crystal; symmetry; case; theory; remark; result
reaction Co(iPr-amd)2* → Co(CH3CH(CH3)NC(CH2)NCH(CH3)CH3)(iPr-amd)* + H* on Si-terminated CoSi2(111) precovered with 16.1 Si per nm²; -; 1.49 nm² cell, iPr-amd: N,N'-diisopropylacetamidinate; harmonic transition-state theory on RPBE//rev-vdW-DF2; "may be too fast, as any rise to the separated fragments isn't counted; may be bound too weakly, as this method favours another spin; the reactant is unbound in this method, so this means little"; "log10 of the forward rate constant in s⁻¹ (200 °C) 9.8; log10 of the forward rate constant in s⁻¹ (300 °C) 10.4; log10 of the forward rate constant in s⁻¹ (400 °C) 10.9"
the reaction Al(C2H5)3* → Al(C2H5)2* + C2H5* on Al-terminated RuAl(100) precovered with 5.6 Cl per nm²; -; 1.07 nm² cell; r2SCAN+rVV10//rev-vdW-DF2; "the same calculation in rev-vdW-DF2 missed its lab check on clean surfaces' barriers; the search may have missed a lower arrangement of the layer; it binds differently on the clean surface"; energy of the transition state less that on the clean surface, both relative to the gas -0.62 eV
ZnInGaO₄; R3m, No. 160; Asᵢ, ordered cell, q = +3, no phonon-electron scattering, n_def = 1e20 cm⁻³, isotropic average; PBEsol (partly with r2SCAN force constants) + T-matrix and Boltzmann transport; "the same calculation in r2SCAN missed its lab check on dopants that give free carriers; the defect's scattering is probably a little low; the real, disordered material conducts heat much less well; rough, as an atom is too loosely held to be harmonic"; lattice thermal conductivity at 300 K (with only the defect's force-constant change, as if it had no mass) 11.3 W/(m K)
Co_i in amorphous Ta₂O₅; -; averaged over the lowest-energy site in each cell; r²SCAN; "not checked against measurements; a learned potential made the glass; charge or spin leaves the guest in some cells; an electronic state is unsure"; transition level above valence band (+1/0) 3.52 eV
H-terminated Ge(100)-(2×1) (one H per dimer atom); -; band of the antisymmetric C-H stretch of CH3 bonded to C (2 modes per cell) at the reacting site after the step Ge-H* + Hf(NEtMe)4 → Ge-NEtMe* + HfH(NEtMe)3, cell area 1.3 nm²; GGA-PBEsol; the product may have lower forms; mean length of the stretching bonds 1.103 Å
the aqueous cleavage of the Si-O bond of Si(OSiH3)2(O⁻)-OSiH3 (a cluster model of SiO2 in an alkali) by OH⁻; -; 3 further explicit waters, etchant at 1 mol/L, associative path; LC-ωPBE-D3(BJ)/SMD//B3LYP-D4; "this method missed its lab check; continuum solvation is poor at so high a charge"; "Gibbs energy of the reactant complex relative to the separated reactants (25 °C) 28.7 kJ/mol; Gibbs energy of the first transition state relative to the separated reactants (Si-O forms and H transfer, 25 °C) 81.6 kJ/mol; Gibbs energy of the intermediate relative to the separated reactants (adduct, 25 °C) 38.8 kJ/mol; Gibbs energy of the second transition state relative to the separated reactants (Si-O breaks, 25 °C) 52.4 kJ/mol; Gibbs energy of the product complex relative to the separated reactants (25 °C) -3.0 kJ/mol"
splitting of surface-bound CH₃CH₂I into surface-bound CH₂CH₂I and H on the molybdenum (110) surface already carrying 2.3 ethylcyclopentadienyl ligands per square nanometer; -; surface cell area 1.75 nm²; harmonic transition-state theory on RPBE//rev-vdW-DF2; "the path may rise further; any barrier to entering the layer is left out; only an estimate, as no saddle converged; may be too fast, as any rise to the separated fragments isn't counted; a reactant or product has no intact minimum; further bonds break past the saddle"; log10 of the reaction probability per collision from the gas (300 °C, if the layer doesn't block it) -13.7
InAlP₂; P4̄m2, No. 115; Ptᵢ; HSE; -; "distance from the Pt atom to its nearest neighbour, P (charge +1) 2.24 Å; distance from the Pt atom to its nearest neighbour, P (charge 0) 2.35 Å"
perovskite BaZrO3 with 2 Na for Ba and 1 O vacancy in 8 formula units; -; lowest arrangement found, stress-free, space group Pmm2, pseudocubic axes a ≤ b ≤ c, single domain at 0 K and fixed strain; DFT-LDA; "the same calculation in r2SCAN+rVV10 missed its lab check; a very soft mode makes the permittivity uncertain along one axis; the cell is polar, so this may be a frozen ferroelectric's response; its symmetry isn't settled"; "mean static permittivity 44.5; static permittivity along a 41.6; static permittivity along b 49.1; static permittivity along c 42.7"
Al₃Hf; I4/mmm, No. 139; isolated 1.41 nm thick (112) slab, D022 structure, 6 atomic planes, 300 K, transport direction [11̄0]; RPBE on rescaled r2SCAN geometries; not checked against measurements; "ballistic conductance per width (Fermi level shifted by -0.2 eV) 5.75 G₀/nm; ballistic conductance per width (Fermi level shifted by -0.1 eV) 5.47 G₀/nm; ballistic conductance per width (Fermi level shifted by +0.1 eV) 6.56 G₀/nm; ballistic conductance per width (Fermi level shifted by +0.2 eV) 5.65 G₀/nm"
hydroxylated α-quartz SiO₂(101̄0) with 7.6 vicinal silanols nm⁻²; -; "etch step (*O)2SiF2 + H2O(g) → (*O)SiF2(OH) + *OH (H2O breaking the Si-O back bond; once the site has reacted with 1 HF), 1.31 nm² surface cell"; transition-state theory on HSE06-D3(BJ)//r2SCAN+rVV10 with a CCSD(T) cluster correction; "r2SCAN+rVV10 missed its lab check on barriers; a higher saddle may lie on the way"; "log10 of the rate of crossing the barrier in s⁻¹ (from the gas at 1 Torr, per free site, 25 °C) -12.0; log10 of the rate of crossing the barrier in s⁻¹ (from the gas at 1 Torr, per free site, 250 °C) -6.3; log10 of the rate of crossing the barrier in s⁻¹ (from the gas at 1 Torr, per free site, 600 °C) -3.1; log10 of the rate constant of crossing the barrier in s⁻¹ (from the adsorbed state, 25 °C) -11.6; log10 of the rate constant of crossing the barrier in s⁻¹ (from the adsorbed state, 250 °C) -1.6; log10 of the rate constant of crossing the barrier in s⁻¹ (from the adsorbed state, 600 °C) 3.7"
ferroelectric orthorhombic HfO₂; -; nearest-neighbor C_O–Y_Hf pair, lowest-energy configuration for each charge state; DD-r2SCAN; "its two charges lie on unlike sites or axes; not checked against measurements"; "transition level above valence band (+1/0) 3.50 eV; pressure coefficient of the transition level's height above the valence band (+1/0) -7 meV/GPa; pressure coefficient of the transition level's depth below the conduction band (+1/0) 19 meV/GPa"